tetragonal thulium pyrogermanate by r2SCAN meta-GGA -> energy separation ΔE to the next valence band 0.00 eV
NaBi3O4Cl2 (space group Amm2, No. 38) by r2SCAN meta-GGA -> energy separation ΔE to the next valence band 0.18 eV